formula & space group & case & functional & result \\
\hline
V₅Re₆Si & Cmmm & - & N12 & density of states within about 0.4 eV of the Fermi level 0.510 states/eV per atom \\
CoNi & R3̄m & Cu on the Co site (Cu_Co), 12.5% Cu & r2SCAN+rVV10 & density of states within about 0.4 eV of the Fermi level 0.996 states/eV per atom; spin polarisation near the Fermi level -70.77 %; net spin moment of the cell 18.66 μB; largest spin moment on one atom 1.942 μB \\
Pt5S3Se6Te & P3m1 & - & r2SCAN+rVV10 & density of states within about 0.4 eV of the Fermi level 0.240 states/eV per atom \\
In₂Al₅As₅Sb₂ & Cm & Ga on the In site (Ga_In) (site 2 of 2), 1 in 6 & PBEsol & substitution energy -0.2 eV \\